Calculated properties

Mo(110) with a terrace F coverage of 8.0 nm⁻², etch step *MoOF + *F → MoOF2(g) (the Mo is an adatom, and takes F from the terrace), 1.12 nm² slab cell / RPBE//r2SCAN+rVV10 (remark: not checked against measurements; other bonds change too; the open-shell product is less sure) / reaction energy to the separated products: 2.45 eV / desorption energy of the product molecule: 2.12 eV / E_des (from the most stable adsorbed form found): 2.32 eV
In-Ga-Zn oxide (amorphous, 1:1:2 metal atomic ratio), O atom (bonded to 1 In, 1 Ga and 1 Zn; 3.83 Å from the defect) at interstitial H (charge -1; as H on metal; nearest metals In at 1.8 Å, In at 2.0 Å, In at 2.9 Å, Zn at 3.0 Å and Zn at 3.0 Å) / LAK on r2SCAN geometries (remark: such values missed their lab check; a learned potential made the glass; usually not the lowest form at this charge; includes a lasting rearrangement of the glass) / ¹⁷O QCC (C_Q): 4.95 MHz
In-Ga-Zn oxide (amorphous, 1:1:4 metal atomic ratio), Zn atom (neighbours O at 1.94, 1.96 and 2.09 Å; H at 1.75 Å; nearest metal In at 3.02 Å; 1.75 Å from the defect) at an O vacancy holding one H (charge +1; as H on metal; the missing O was bonded to 1 In and 2 Zn; nearest metals Zn at 1.8 Å, In at 2.0 Å, Zn at 3.0 Å, Zn at 3.1 Å and Ga at 3.1 Å) / DFT (r2SCAN) (remark: such values missed their lab check; a learned potential made the glass) / electric quadrupole interaction constant C_Q(⁶⁷Zn): -17.7 MHz / quadrupolar asymmetry parameter ηQ: 0.61
wet-etch step in which HCl in water breaks the In-P bond of the InP cluster model InCl2(H2O)-PH2, extra explicit H2O: 3, etchant: 1 mol/L, preassociated, pathway: metal binds incoming ligand first / LC-ωPBE-D3(BJ)/SMD//B3LYP-D4 (remark: this method missed its lab check; the change with temperature is unreliable; the metal has fewer neighbors than in many solids, so may react far more easily than its film; the metal may hold too few waters; ωB97M-V's barriers on metals are below measured ones) / log10 k (Eyring, per bond, k in s⁻¹, 80 °C, 1 M preassociated etchant): 7.5
TiN(001)/amorphous ZrO2/TiN(001) with an excess of 5.2 O atoms nm⁻², Zr atom (bonded to 7 O at 2.07 to 2.32 Å; 3.7 Å into the amorphous ZrO2 from the electrode's outer plane) in a stack / PBEsol ΔSCF on r2SCAN geometries (remark: atoms' shifts narrowly missed their lab check; one small model of the interface; the oxide's binding energies are probably too high) / EB^F(Zr 3d, solid) − EB^V(Zr 3d, ZrF4 gas): -9.15 eV
bare α-Al2O3(0001), Si atom (bonded to H and 3 C) of intact adsorbed SiHMe3, coverage 0.73 per nm² / PBEsol ΔSCF on r2SCAN+rVV10 geometries (remark: not checked against measurements; at best metastable, as a reacted form is lower) / core-level Si 2p3/2 binding-energy shift (relative to Si bonded to H and 3 C in gaseous SiHMe3): 0.29 eV
zinc-blende GaP (F-43m), interstitial C / DFT (r2SCAN) (remark: the spin is unsure; a lower state may be missing) / unpaired-spin count for q = +1: 1 / unpaired-spin count for q = -1: 1 / unpaired-spin count for q = -2: 0.0 / C site-projected magnetic moment inside the PAW augmentation sphere, defect charge +1: 0.36 μ_B / C site-projected magnetic moment inside the PAW augmentation sphere, defect charge -1: 0.37 μ_B
clean Cu(111) surface, reaction [C4H10O3P]* + MoCl5 → Cl* + [C4H10O3P]MoCl4* at a full inhibitor layer of butylphosphonic acid (bound by BuPO3H2 → PC4H10O3* + ½ H2; 5.4 per nm²), less one molecule per cell,, at a gas pressure of 10 Pa, in a 1.48 nm² simulation cell / transition-state theory on optB88-vdW//r2SCAN+rVV10 (remark: not checked against measurements; each molecule is taken to wait as the bound ion; from a constrained structure, not a true saddle; the adsorbed precursor is ionized, so this holds only at about one per cell; the product can fall back, so it assumes a further step that takes 1 s; the reference layer relaxed to a lower form; the top may be a constrained point on the way into the layer; with estimated vibrations) / log10 of the site-normalized net reaction rate in s⁻¹ at 250 °C, with competing channels neglected: -11.7 / log10 of the site-normalized net reaction rate in s⁻¹ at 400 °C, with competing channels neglected: -12.1 / log10 of the site-normalized net reaction rate in s⁻¹ at 550 °C, with competing channels neglected: -12.3
gas-phase dissociative ionization e⁻ + n-C6H14 → nPr⁺ (rearranged) + nPr + 2 e⁻, parent molecule: hexane / B2GP-PLYP-D3(BJ)//ωB97X-D3(BJ) (remark: this method's mean absolute error is over its lab check's limit) / minimum energy thermochemically required for the reaction at 0 K: 10.81 eV
Ge–Ge bond scission in the Ge model cluster GeH(OH)2–GeH3 by F⁻(aq), 3 additional explicit water molecules, 1 M etchant, associative mechanism / ωB97M-V/SMD//B3LYP-D4 (remark: this method missed its lab check) / relative Gibbs energy of the pre-reactive complex (25 °C, separated reactants as zero): 28.3 kJ mol⁻¹ / G(first intermediate, adduct) − G(separated reactants) at 25 °C: 43.5 kJ mol⁻¹ / free energy of the second transition state (Ge–Ge bond breaking) with respect to the isolated reactants at 25 °C: 109.6 kJ mol⁻¹ / relative free energy of the bond-cleaved second intermediate bearing a new group on its center (25 °C, sum of isolated reactants set to zero): 106.7 kJ mol⁻¹ / ΔG(isolated reactants → TS3) at 25 °C with the Ge-O bond forming in TS3: 112.9 kJ mol⁻¹ / free-energy change for forming the third intermediate (cleaved bond, new group at the reaction centre) from the separated reactants at 25 °C: 105.2 kJ mol⁻¹
initially bare CoSi2(111), ending in a Si-Co-Si trilayer, after adsorbing 8.2 F per nm², reaction 1/2 F2(g) → F(surface), 1.10 nm² cell / rev-vdW-DF2//r2SCAN+rVV10 (remark: not checked against measurements) / average reaction energy from zero to this coverage: -4.11 eV / mean differential reaction energy over the coverage step from 3.6 per nm² to this coverage: -4.34 eV
AlN (F-43m, cubic), Fe_Al at the ISF on the (111) plane, net charge 0 e / DFT (r2SCAN) / magnetic moment of Fe at the site nearest the fault plane: 3.88 μ_B / local magnetic moment on Fe in the bulk-like region away from the fault: 3.85 μ_B
Sb4 cluster on W(110), adsorbed without reacting with the surface / DFT (PBEsol) (remark: the same calculation in r2SCAN+rVV10 missed its lab check; a much lower form may have been missed; a larger cell may hold a lower, longer shape) / energy of the heaped or upright form less the flat-lying form: 4.92 eV
amorphous InGaZnO4 with a low mass density of 5.24 g cm⁻³, O atom (bonded to 2 Ga and 1 Zn; 3.42 Å from the defect) at an O vacancy (charge 0; the missing O was bonded to 2 Ga and 1 Zn; nearest metals Ga at 1.7 Å, Ga at 1.8 Å, Zn at 1.9 Å, Zn at 2.9 Å and Zn at 3.6 Å) / LAK on r2SCAN geometries (remark: such values missed their lab check; a learned potential made the glass) / ¹⁷O QCC (C_Q): -3.51 MHz
clean Rh(111) surface, surface Rh atom (bonded to 9 Rh, and to Cl of the adsorbate; 0.1 Å above the adsorbate-free surface's top heavy atom; one of 5 alike) beside reacted BCl3 (split into BCl2 (on Rh) and Cl (on Rh)), areal coverage of 1.01 per square nanometer / r2SCAN+rVV10 (remark: other products may be lower) / shortest Rh-Rh bond distance: 2.64 angstrom / largest bond length d(Rh–Rh): 2.73 angstrom / Rh(surface)-Cl(adsorbate) bond distance: 2.63 angstrom
interstitial H in non-crystalline In-Zn oxide of metal ratio In:Zn = 5:1, simulation cell of 174 atoms, sample ID 5 / HSE06 (relaxed in HSE06) + transition-state theory with r2SCAN prefactors (remark: a learned potential made the glass; the activation energy is too high, to judge by measurements) / Ea of defect diffusion in charge state +1, 100–400 °C: 1.33 eV / log D0 (base 10, D0 in cm²/s) from the Arrhenius relation D = D0 exp(-Ea/kT), q = +1, 100 to 400 °C: -0.4